Simulation summary

crystal  space group  system  experiment  method  remark  result
orthorhombic GeSi₂O₆  C222, No. 21  -0.8% equibiaxial strain in (010)  -  PBEsol  doubtful  hole conductivity effective mass (directional harmonic mean) 2.914 m_e
In2GaAlN4  I-4  -  -  PBEsol  -  hole conductivity effective mass (directional harmonic mean) 0.325 m_e
tetragonal AgAlCl₄  P4̄2c, No. 112  -  -  PBE  -  hole conductivity effective mass (directional harmonic mean) 1.753 m_e; VRH shear modulus G 1.92 GPa; VRH Young's modulus 5.35 GPa; elastic stiffness constant C11 10.44 GPa; elastic stiffness constant C12 5.13 GPa
orthorhombic Rb₂AgSb  Cmcm, No. 63  +1.6% biaxial (100) strain at constant perpendicular cell length  -  PBEsol  -  hole conductivity effective mass (directional harmonic mean) 1.840 m_e; elastic strain energy 2.435 meV per atom; average in-plane stress (tensile positive) 0.667 GPa
orthorhombic Sc₂InAl₂N₅  Immm, No. 71  -  -  PW91  doubtful  hole conductivity effective mass (directional harmonic mean) 0.535 m_e
rhombohedral ordered MgTe₀.₂₅Se₀.₇₅  R3m, No. 160  -1% equibiaxial strain in (0001)  -  LDA  -  hole conductivity effective mass (directional harmonic mean) 0.434 m_e; elastic strain energy 1.389 meV per atom; average in-plane stress (tensile positive) -0.836 GPa
InGa2Al3P6  Pm  +1% biaxial strain in the (010) plane  -  GLLB-SC  -  hole conductivity effective mass (directional harmonic mean) 0.363 m_e
rhombohedral LaAlO3  R-3c  -  -  r²SCAN  -  hole conductivity effective mass (directional harmonic mean) 1.630 m_e
Ag2MgHgAs2S6  P1  -1.5% uniaxial strain along [100]  -  PBEsol  -  hole conductivity effective mass (directional harmonic mean) 0.867 m_e; elastic strain energy 0.863 meV per atom; uniaxial stress σ (positive in tension) -0.852 GPa
rhombohedral InBN₂  R3m, No. 160  -  -  revPBE  -  hole conductivity effective mass (directional harmonic mean) 0.327 m_e
sapphire (Al₂O₃)  -  -3.6% biaxial (0001) strain at constant perpendicular cell length  -  PBE  -  hole conductivity effective mass (directional harmonic mean) 1.226 m_e; elastic strain energy 47.08 meV per atom; average in-plane stress (tensile positive) -25.26 GPa
hexagonal CdS  P6₃mc, No. 186  at the lattice parameters of CdSe  unstrained CdS (P63mc): hole mass 0.8 m_e (density-of-states)  LDA  -  hole conductivity effective mass (directional harmonic mean) 0.238 m_e
monoclinic InGa₆AlN₈  Cm, No. 8  -  -  LAK  -  hole conductivity effective mass (directional harmonic mean) 0.671 m_e
monoclinic Cs₂LaLuS₄  C2/m, No. 12  -  -  r²SCAN  -  hole conductivity effective mass (directional harmonic mean) 0.814 m_e
tetragonal CdSnO₂  P4mm, No. 99  -  -  PBEsol+D3  doubtful  hole conductivity effective mass (directional harmonic mean) 0.750 m_e
MgZn3O4  P3m1  -  -  PBEsol  -  hole conductivity effective mass (directional harmonic mean) 0.615 m_e
monoclinic CdZnNb₂S₇  C2, No. 5  +1.5% equibiaxial strain in (001)  -  PBEsol  -  hole conductivity effective mass (directional harmonic mean) 0.504 m_e; elastic strain energy 1.230 meV per atom; average in-plane stress (tensile positive) 0.697 GPa
tetragonal Y₂GaInN₄  I4̄m2, No. 119  at the lattice parameters of Y₂ScInN₄  -  AM05  doubtful  hole conductivity effective mass (directional harmonic mean) 0.391 m_e
monoclinic ordered AlP₀.₃₇₅As₀.₆₂₅  Cm, No. 8  Cm ordered phase, 46% dissimilar pairs  -  PBE  -  hole conductivity effective mass (directional harmonic mean) 0.269 m_e
orthorhombic BaSrHfZrO₆  Pmmm, No. 47  +1% strain applied along the [001] axis  -  LDA  doubtful  hole conductivity effective mass (directional harmonic mean) 1.204 m_e
layered perovskite Sr₂TiO₄  -  at 8 gigapascals  -  GLLB-SC  doubtful  hole conductivity effective mass (directional harmonic mean) 1.785 m_e
triclinic Si₃GeP₄SeO  P1, No. 1  -  -  PBEsol  doubtful  hole conductivity effective mass (directional harmonic mean) 0.269 m_e
monoclinic ZnInGaTe₄  C2, No. 5  +1.5% equibiaxial strain in (001)  -  r²SCAN  -  hole conductivity effective mass (directional harmonic mean) 0.253 m_e; elastic strain energy 2.915 meV per atom; average in-plane stress (tensile positive) 1.017 GPa
Pb2ZrTiO6  Pmm2  -  -  mBJ  -  hole conductivity effective mass (directional harmonic mean) 0.682 m_e